{"compound": "Mg4SSe3", "space_group": "R3m", "method": "MACE-MPA-0 (machine-learned potential)", "remark": "without LO-TO splitting", "highest zone-center phonon frequency [cm-1]": 362}
{"compound": "Cs2Au2HfSe3S", "space_group": "P1", "system": "on the lattice of Cs2Ag2HfSe3S", "method": "GGA-PBEsol", "remark": "without LO-TO splitting", "highest zone-center phonon frequency [cm-1]": 341}
{"compound": "Sr2IrBiO6", "space_group": "P-1", "system": "on the lattice of Ba2IrBiO6", "method": "SevenNet-l3i5 (machine-learned potential)", "remark": "without LO-TO splitting", "highest zone-center phonon frequency [cm-1]": 594}
{"compound": "PbGeP2", "space_group": "I-42d", "method": "HSE", "remark": "without LO-TO splitting", "highest zone-center phonon frequency [cm-1]": 389}
{"compound": "CaAl2ZrO6", "space_group": "R3", "method": "GGA-PBEsol", "remark": "without LO-TO splitting", "highest zone-center phonon frequency [cm-1]": 735}
{"compound": "CaAl2Te4", "space_group": "P4/nbm", "system": "+0.5% biaxial strain in the (001) plane", "method": "r²SCAN", "remark": "without LO-TO splitting", "highest zone-center phonon frequency [cm-1]": 371}
{"compound": "Ca4PCl5", "space_group": "C2/m", "method": "GGA-PBEsol", "remark": "without LO-TO splitting", "highest zone-center phonon frequency [cm-1]": 294}
{"compound": "Cs2MgCdAs2", "space_group": "P-4m2", "method": "PET-OMAD-S (machine-learned potential)", "remark": "without LO-TO splitting", "highest zone-center phonon frequency [cm-1]": 246}
{"compound": "La2Cu2GeZn", "space_group": "P-6m2", "method": "GGA-PBEsol", "remark": "without LO-TO splitting", "highest zone-center phonon frequency [cm-1]": 210}
{"compound": "V6CN5", "space_group": "P-3m1", "method": "HSE", "remark": "without LO-TO splitting", "highest zone-center phonon frequency [cm-1]": 748}
{"compound": "Hg2ZnSeTe2", "space_group": "Imm2", "system": "at 4.5 GPa", "method": "PET-OMat-S (machine-learned potential)", "remark": "without LO-TO splitting", "highest zone-center phonon frequency [cm-1]": 198}
{"compound": "TlSbF6", "space_group": "R-3m", "system": "+1.5% shear strain between [1-100] and [11-20]", "method": "r²SCAN", "remark": "without LO-TO splitting", "highest zone-center phonon frequency [cm-1]": 628}